Simulation summary

Crystal & Case & Method & Remark & Result \\
\hline
amorphous HfO2 with 6.7 OH per nm² & (cyclopentadienyl)tris(dimethylamido)hafnium adsorbed on a full inhibitor layer of 1,2,4-triazole (bound by triazole + OH* → C2H2N3* + H2O; 4.2 per nm²), less one molecule per cell,, 1.19 nm² cell, gas at 10 Pa & transition-state theory on HSE06-D3(BJ)//r2SCAN+rVV10 & not checked against measurements; one patch of a glass that a learned potential made; with estimated vibrations & base-10 logarithm of the equilibrium fractional coverage of the intact adsorbate at 250 °C, without reactions -5.2 \\
clean W(110) surface & tetrakis(dimethylamido)hafnium adsorbed on a full inhibitor layer of imidazole (bound by imidazole → C3H3N2* + ½ H2; 6.1 per nm²), less one molecule per cell,, supercell area 1.48 nm², p$_{gas}$ = 10 Pa & transition-state theory on r2SCAN+rVV10 & not checked against measurements; the inhibitors move aside, over an unknown barrier; with estimated vibrations & base-10 logarithm of the equilibrium fractional coverage of the intact adsorbate at 250 °C, without reactions -4.5 \\
clean Ru(0001) surface & HfCl4 adsorbed on a full inhibitor layer of acetone (bound by acetone → C3H5O* + ½ H2; 4.4 per nm²), supercell area 1.57 nm², p$_{gas}$ = 10 Pa & transition-state theory on rev-vdW-DF2//r2SCAN+rVV10 & not checked against measurements; it binds more strongly between the inhibitors; rates may be too high at low temperature; the inhibitors move aside, over an unknown barrier; with estimated vibrations & base-10 logarithm of the equilibrium fractional coverage of the intact adsorbate at 250 °C, without reactions -8.8 \\
amorphous SiO$_{2}$ with 4.1×10¹⁴ OH/cm² & tris(tert-butoxy)(hydroxy)silane adsorbed on a full inhibitor layer of (dimethylamino)trimethylsilane (bound by SiMe3(NMe2) + H* → SiC3H9* + C2H7N; 2.8 per nm²), less one molecule per cell,, supercell area 1.45 nm², p$_{gas}$ = 10 Pa & transition-state theory on ωB97M-V//r2SCAN+rVV10 & not checked against measurements; one patch of a glass that a learned potential made; the slab has a lower form; with estimated vibrations & base-10 logarithm of the equilibrium fractional coverage of the intact adsorbate at 250 °C, without reactions -6.6 \\
clean Cu(100) surface & tricarbonyl(trimethylenemethane)ruthenium adsorbed on a full inhibitor layer of (dimethylamino)trimethylsilane (bound by SiMe3(NMe2) → SiC5H14N* + ½ H2; 2.0 per nm²), less one molecule per cell,, supercell area 1.01 nm², p$_{gas}$ = 10 Pa & transition-state theory on rev-vdW-DF2//r2SCAN+rVV10 & not checked against measurements; with estimated vibrations & base-10 logarithm of the equilibrium fractional coverage of the intact adsorbate at 250 °C, without reactions -5.6 \\
buckled-dimer p(2×2) phase of the clean (100) face of germanium & Si2H6 adsorbed, supercell area 1.28 nm², p$_{gas}$ = 10 Pa & transition-state theory on optB88-vdW//r2SCAN+rVV10 & not checked against measurements & base-10 logarithm of the equilibrium fractional coverage of the intact adsorbate at 250 °C, without reactions -6.6 \\
bare TiN(100) & H2 adsorbed on a full inhibitor layer of HCOOH (bound by HCOOH → CHO2* + ½ H2; 5.6 per nm²), 1.78 nm² cell, gas at 10 Pa & transition-state theory on optB88-vdW//r2SCAN+rVV10 & r2SCAN+rVV10 missed its lab check on layers' densities and losses & base-10 logarithm of the equilibrium fractional coverage of the intact adsorbate at 250 °C, without reactions -7.4 \\
bare TiC(100) & bis(cyclopentadienyl)ruthenium adsorbed, 1.21 nm² cell, gas at 10 Pa & transition-state theory on rev-vdW-DF2//r2SCAN+rVV10 & not checked against measurements & base-10 logarithm of the equilibrium fractional coverage of the intact adsorbate at 250 °C, without reactions -7.2 \\
hydroxylated hexagonal La2O3(0001), with 10.0 OH per nm² & MoF6 adsorbed, 1.20 nm² cell, gas at 10 Pa & transition-state theory on rev-vdW-DF2//r2SCAN+rVV10 & not checked against measurements; includes a surface proton's move; the slab has a lower form; the surface has many forms, and lower ones may exist & base-10 logarithm of the equilibrium fractional coverage of the intact adsorbate at 250 °C, without reactions 0.0 \\
clean Pt(111) surface & tetrakis(dimethylamido)hafnium adsorbed on a full inhibitor layer of butanal (bound by butanal → C4H7O* + ½ H2; 5.4 per nm²), supercell area 1.67 nm², p$_{gas}$ = 10 Pa & transition-state theory on r2SCAN+rVV10 & not checked against measurements; the reference layer relaxed to a lower form; with estimated vibrations & base-10 logarithm of the equilibrium fractional coverage of the intact adsorbate at 250 °C, without reactions -10.0 \\
hydroxylated rutile SnO$_{2}$(110) carrying 4.7 terminal OH per nm² and 4.7 bridging OH per nm² & MoOCl4 adsorbed, supercell area 1.29 nm², p$_{gas}$ = 10 Pa & transition-state theory on HSE06-D3(BJ)//r2SCAN+rVV10 & not checked against measurements; a lower, reacted state exists; includes a surface proton's move; sensitive to the slab's thickness & base-10 logarithm of the equilibrium fractional coverage of the intact adsorbate at 250 °C, without reactions -0.1 \\
hydroxylated wurtzite ZnO(0001), with 5.6 bridging OH per nm² & HfCl4 adsorbed on a full inhibitor layer of butanethiol (bound by BuSH + OH* → C4H9S* + H2O; 5.5 per nm²), less one molecule per cell,, 1.44 nm² cell, gas at 10 Pa & transition-state theory on rev-vdW-DF2//r2SCAN+rVV10 & not checked against measurements; the polar slab has an unscreened field; with estimated vibrations & base-10 logarithm of the equilibrium fractional coverage of the intact adsorbate at 250 °C, without reactions -10.7 \\
a-WO$_{3}$ surface (4.1 OH nm⁻²) representing the native oxide of tungsten & H2 adsorbed on a full inhibitor layer of ethanol (bound by EtOH + OH* → C2H5O* + H2O; 3.4 per nm²), supercell area 1.46 nm², p$_{gas}$ = 10 Pa & transition-state theory on rev-vdW-DF2//r2SCAN+rVV10 & r2SCAN+rVV10 missed its lab check on layers' densities and losses; one patch of a glass that a learned potential made & base-10 logarithm of the equilibrium fractional coverage of the intact adsorbate at 250 °C, without reactions -7.4 \\
Cu2O(100) with 5.6 bridging OH per nm² (a model of copper's native oxide), carrying the product of O-H* + Mo(MeCp)(CO)2(NO) → O-Mo(CO)2(NO)* + MeCpH & H2 adsorbed, 1.43 nm² cell, gas at 10 Pa & transition-state theory on optB88-vdW//r2SCAN+rVV10 & not checked against measurements & base-10 logarithm of the equilibrium fractional coverage of the intact adsorbate at 250 °C, without reactions -10.0 \\
a-MoO$_{3}$ surface (4.1 OH nm⁻²) representing the native oxide of molybdenum & MoCl5 adsorbed on a full inhibitor layer of butylphosphonic acid (bound by BuPO3H2 + OH* → PC4H10O3* + H2O; 3.4 per nm²), supercell area 1.46 nm², p$_{gas}$ = 10 Pa & transition-state theory on r2SCAN+rVV10 & not checked against measurements; one patch of a glass that a learned potential made; with estimated vibrations & base-10 logarithm of the equilibrium fractional coverage of the intact adsorbate at 400 °C, without reactions -5.6 \\
bare C54-TiSi2(001) & H2O adsorbed on a full inhibitor layer of acetic acid (bound by AcOH → C2H3O2* + H*; 3.2 per nm²), 1.57 nm² cell, gas at 10 Pa & transition-state theory on r2SCAN+rVV10 & this method missed its lab check on layers' densities and losses; includes a rearrangement of the surface; the slab has a lower form & base-10 logarithm of the equilibrium fractional coverage of the intact adsorbate at 250 °C, without reactions -4.4 \\